Calculations on Ga<sub>5</sub>In<sub>3</sub>P<sub>2</sub>As<sub>6</sub> (R3m, No. 160) with DFT (LDA) yield a V/N of 23.8 Å³ per atom.